Computed values

r²SCAN run on Rh in Fm-3m, in shear on (111) along [1-10], other stresses relaxed finished: bond length d of the most stretched Rh–Rh pair at a shear strain of 0% = 2.687 angstrom, bond length d of the most stretched Rh–Rh pair at a shear strain of 1.4% = 2.702 angstrom, bond length d of the most stretched Rh–Rh pair at a shear strain of 3.5% = 2.726 angstrom, bond length d of the most stretched Rh–Rh pair at a shear strain of 7% = 2.771 angstrom, bond length d of the most stretched Rh–Rh pair at a shear strain of 10.5% = 2.824 angstrom, bond length d of the most stretched Rh–Rh pair at a shear strain of 12.2% = 2.854 angstrom